rev-vdW-DF2 predicts that atomic Si adsorbed on Co/Si-terminated CoSi(100) has a shortest adsorbate-surface Si-Si bond length of 2.38 Å and a minimum adsorbate–surface Si–Co distance of 2.39 Å.

rev-vdW-DF2 gives SiH on Si-terminated tetragonal WSi$_2$(112) a shortest adsorbate-surface Si-Si bond length of 2.29 Å, a minimum adsorbate–surface Si–W distance of 2.54 Å and a d_Si–H of the adsorbed species of 1.50 Å.

rev-vdW-DF2 predicts that SiH3 adsorbed on Si-terminated C54-TiSi2(111) precovered with 3.7 N(CH3)2 per nm² (1.36 nm² cell) has a shortest adsorbate-surface Si-Si bond length of 2.31 Å, a minimum adsorbate–surface Si–Ti distance of 2.77 Å, a minimum adsorbate–surface H–Ti distance of 1.91 Å and a longest intra-adsorbate Si-H bond length of 1.61 Å.

rev-vdW-DF2 gives SiH2SiH2 adsorbed on Si-terminated ZrSi2(021) (axes c < a < b) a shortest adsorbate-surface Si-Si bond length of 2.33 Å, a minimum adsorbate–surface Si–Zr distance of 2.98 Å, a minimum adsorbate–surface H–Zr distance of 2.18 Å, a longest intra-adsorbate Si-H bond length of 1.57 Å and a r(Si–Si) within the adsorbate of 2.37 Å.

rev-vdW-DF2 gives cyclic surface species [C(CH$_2$CH$_3$)(SiCl)CHCHCHCH] on the Si termination of NiSi$_2$(111) a shortest adsorbate-surface Si-Si bond length of 2.39 Å, a minimum adsorbate–surface Si–Ni distance of 2.41 Å, a minimum adsorbate–surface C–Si distance of 1.96 Å, a longest C-C bond length in the adsorbate of 1.59 Å, a d_C–Si of the adsorbed species of 1.95 Å and a d_Si–Cl of the adsorbed species of 2.12 Å.

rev-vdW-DF2 gives SiBr$_2$Cl on Si-terminated tetragonal MoSi$_2$(112) a shortest adsorbate-surface Si-Si bond length of 2.34 Å, a d_Cl–Si of the adsorbed species of 2.07 Å and a d_Si–Br of the adsorbed species of 2.25 Å.

rev-vdW-DF2 gives SiCl$_2$CH$_3$ adsorbed on Si-terminated PtSi(011) (axes b < a < c) a shortest adsorbate-surface Si-Si bond length of 2.35 Å, a d_C–H of the adsorbed species of 1.10 Å, a d_C–Si of the adsorbed species of 1.86 Å and a d_Si–Cl of the adsorbed species of 2.08 Å.

rev-vdW-DF2 gives cyclo[CH(SiH)CHCHCHCH] adsorbed on Sc/Si-terminated ScSi(010) (axes c < a < b) (remark: the program warned about an electronic state) a shortest adsorbate-surface Si-Si bond length of 2.39 Å, a minimum adsorbate–surface Si–Sc distance of 2.65 Å, a minimum adsorbate–surface H–Sc distance of 2.07 Å, a minimum adsorbate–surface C–Sc distance of 2.75 Å, a d_Si–H of the adsorbed species of 1.61 Å and a d_Si–C of the adsorbed species of 1.97 Å.

rev-vdW-DF2 gives SiF2 adsorbed on Mo(110) precovered with 14.3 Si per nm² (1.12 nm² cell) a shortest adsorbate-surface Si-Si bond length of 2.34 Å and a longest intra-adsorbate F-Si bond length of 1.61 Å.

rev-vdW-DF2 predicts that SiH$_3$SiH* on Si-terminated Mo$_3$Si(110) (remark: an adsorbate has partly split) has a shortest adsorbate-surface Si-Si bond length of 2.35 Å, a minimum adsorbate–surface Si–Mo distance of 2.47 Å, a minimum adsorbate–surface H–Mo distance of 1.83 Å, a longest intra-adsorbate Si-H bond length of 1.70 Å and a r(Si–Si) within the adsorbate of 2.72 Å.

rev-vdW-DF2 predicts that SiH$_2$SiH$_2$* on Si-terminated TaSi$_2$(10$\bar{1}$2) (remark: an adsorbate has partly split) has a shortest adsorbate-surface Si-Si bond length of 2.35 Å, a minimum adsorbate–surface Si–Ta distance of 2.61 Å, a minimum adsorbate–surface H–Ta distance of 1.91 Å, a longest intra-adsorbate Si-H bond length of 1.75 Å and a r(Si–Si) within the adsorbate of 2.85 Å.